Calculated properties

Bi3Sb2S (space group No. 164) by PET-MAD-S 1.6 (machine-learned potential) => heat of formation -0.03 eV atom⁻¹
Y2Rh3Si (space group R-3m) by r2SCAN => heat of formation -1.01 eV atom⁻¹
Cd2ZnS2Te (space group P3m1) by PBEsol => heat of formation -0.50 eV atom⁻¹
ScRhPtAu (space group No. 47) by HSE06 => heat of formation -0.92 eV atom⁻¹
Pd2S2IBr3 (space group Pm) by r2SCAN+rVV10 => heat of formation -0.38 eV atom⁻¹
Ca2SrBr6 (space group P-62m) by PBEsol => heat of formation -2.16 eV atom⁻¹
Mg3Rh3Ge (space group No. 166) by HSE06 => heat of formation -0.73 eV atom⁻¹
Cd3HgZn2Te6 (space group Cm) by r2SCAN+SOC (remark: doubtful: it includes the strain energy of another functional's geometry) => heat of formation -0.49 eV atom⁻¹
AgTlSe2O8 (space group C2/m) by r2SCAN => heat of formation -0.64 eV atom⁻¹
YAgSeS (space group No. 156), m/n superlattice, m = 1, n = 1 by RPA@r2SCAN => heat of formation -1.49 eV atom⁻¹
Mn3ZnS2Te2 (space group No. 160) by HSE06 (remark: not the ground state) => heat of formation -0.86 eV atom⁻¹
Cd2SeTe (space group P3m1) by MACE-MPA-0 (machine-learned potential) => heat of formation -0.55 eV atom⁻¹
Ti2NAs (space group No. 160) by r2SCAN+SOC => heat of formation -1.41 eV atom⁻¹
TaRu7 (space group No. 187) by SevenNet-0 (machine-learned potential) => heat of formation 0.00 eV atom⁻¹
Ni2In2Ge (space group No. 164) by HSE06 (remark: doubtful: it includes the strain energy of another functional's geometry) => heat of formation -0.21 eV atom⁻¹
LaNbO4 (space group No. 125) by r2SCAN => heat of formation -3.41 eV atom⁻¹